Calculated properties

* orthorhombic InLu2Ni2 [Cmmm], with lattice parameters ordered a < b: RPBE lattice constant a 3.9225 Å, lattice constant b 14.1923 Å, lattice constant c 3.6466 Å
* cubic zinc-blende ZnO with 8.33% of the cations substituted by Co, relaxed lattice parameters and positions (zero stress), one Zn44Co4O48 SQS, no configurational averaging: r²SCAN+rVV10 (remark: not checked against measurements; an electronic state is unsure) lattice constant a 4.539 Å